Simulation summary

We ran r²SCAN with spin–orbit coupling on LuCoGe$_{2}$ (Cmcm, orthorhombic) (r²SCAN meta-GGA geometry, axes labelled b, c, a from longest to shortest) and found that its mean Fermi velocity is 6.26 ×10⁵ m/s.
We ran r²SCAN with spin–orbit coupling on ZrNi4P2 (P42/mnm) (r2SCAN structure) and found that its mean Fermi velocity is 2.63 ×10⁵ m/s.
We ran PBEsol on MgIr$_{3}$Si$_{7}$ (R-3c, rhombohedral) (r2SCAN-relaxed structure) and found that its mean Fermi velocity is 4.19 ×10⁵ m/s.
When LuRuB$_{2}$ (Pnma, orthorhombic) (relaxed using the r2SCAN functional, b the shortest axis and c the longest) is calculated with HSE06, the mean Fermi velocity is 2.59 ×10⁵ m/s.
We ran r2SCAN on YGaI (P-3m1, trigonal) (r2SCAN-relaxed structure) (remark: without dispersion, so weakly bound layers or chains may lie too far apart) and found that its mean Fermi velocity is 2.71 ×10⁵ m/s.
When SrPtIn (Pnma, orthorhombic) (relaxed using the r2SCAN functional, b the shortest axis and c the longest) is calculated with LAK, the mean Fermi velocity is 6.01 ×10⁵ m/s.
We ran LAK on TiCuSi (Pnma) (r2SCAN structure, axes b < a < c) and found that its mean Fermi velocity is 2.76 ×10⁵ m/s.
We ran r2SCAN on Ta$_{2}$Be (I4/mcm, tetragonal) (r2SCAN-relaxed structure) and found that its mean Fermi velocity is 4.46 ×10⁵ m/s.
We ran r2SCAN on CaPdIn$_{2}$ (Cmcm, orthorhombic) (r²SCAN meta-GGA geometry, axes labelled b, c, a from longest to shortest) and found that its mean Fermi velocity is 7.54 ×10⁵ m/s.
When HfGeTe (P4/nmm) (r2SCAN structure) is calculated with LAK, the mean Fermi velocity is 8.51 ×10⁵ m/s.
When TaNi$_{2}$ (I4/mmm, tetragonal) (r2SCAN-relaxed structure) is calculated with r²SCAN with spin–orbit coupling (remark: the lattice has imaginary phonons at 295 K in one or more functionals), the mean Fermi velocity is 4.86 ×10⁵ m/s.
When SnMo$_{6}$Se$_{8}$ Chevrel phase (r2SCAN-relaxed structure) is calculated with HSE06, the mean Fermi velocity is 2.31 ×10⁵ m/s.
We ran LAK on LiTi$_{3}$S$_{6}$ (P-3m1, trigonal) (r2SCAN-relaxed structure) (remark: without dispersion, so weakly bound layers or chains may lie too far apart) and found that its mean Fermi velocity is 3.21 ×10⁵ m/s.
We ran r²SCAN with spin–orbit coupling on SrCd$_{2}$ (Imma, orthorhombic) (structure optimized with r2SCAN, axes chosen so that c > b > a) and found that its mean Fermi velocity is 5.85 ×10⁵ m/s.
When FeB-type YNi (Pnma) (r2SCAN structure, axes b < c < a) is calculated with r²SCAN with spin–orbit coupling, the mean Fermi velocity is 3.89 ×10⁵ m/s.
We ran LAK on Al (r2SCAN-relaxed structure) and found that its mean Fermi velocity is 16.9 ×10⁵ m/s.
When CrB-type YGe (Cmcm) (r2SCAN structure, axes c < a < b) is calculated with PBEsol, the mean Fermi velocity is 5.13 ×10⁵ m/s.
When YMgPd (P-62m, hexagonal) (r2SCAN-relaxed structure) is calculated with PBEsol, the mean Fermi velocity is 3.54 ×10⁵ m/s.
We ran r²SCAN with spin–orbit coupling on rock-salt ScAs (r2SCAN-relaxed structure) and found that its mean Fermi velocity is 7.09 ×10⁵ m/s.
We ran HSE06 on Li$_{2}$AgGe (R-3m, rhombohedral) (r2SCAN-relaxed structure) and found that its mean Fermi velocity is 10.3 ×10⁵ m/s.
We ran r²SCAN with spin–orbit coupling on HfAu (P4/nmm) (r2SCAN structure) and found that its mean Fermi velocity is 5.79 ×10⁵ m/s.
We ran PBEsol on LaAu (Pnma, orthorhombic) (r²SCAN geometry, b < c < a setting) and found that its mean Fermi velocity is 3.48 ×10⁵ m/s.
We ran HSE06 on LaAuCd (P-62m) (r2SCAN structure) and found that its mean Fermi velocity is 4.82 ×10⁵ m/s.
We ran PBEsol on ZrAs$_{2}$ (Pnma, orthorhombic) (relaxed using the r2SCAN functional, b the shortest axis and c the longest) and found that its mean Fermi velocity is 4.92 ×10⁵ m/s.